orthorhombic InS(010) on tetragonal InGaAs2(100) [zincblende (110)]
functional: r2SCAN+rVV10
interfacial work of separation: 1.04 J/m²
minimum interfacial distance: 2.29 Å
interface dipole: 0.91 eV